Compound	Theory	Remark	log10(k_d/s⁻¹) for desorption at 200 °C	log10(k_d/s⁻¹) for desorption at 300 °C	log10(k_d/s⁻¹) for desorption at 400 °C
NH3 on Si-terminated Mo5Si3(110)	detailed balance with unit sticking on rev-vdW-DF2	this method missed its lab check on binding energies	6.7	8.2	9.2
SiH2I2 adsorbed on the (010) surface of NiSi with mixed Ni/Si termination (lattice parameters b < a < c)	detailed balance with unit sticking on r2SCAN+rVV10//rev-vdW-DF2	the same calculation in rev-vdW-DF2 missed its lab check on binding energies; some starts fell apart, so it may be short-lived	1.7	4.4	6.2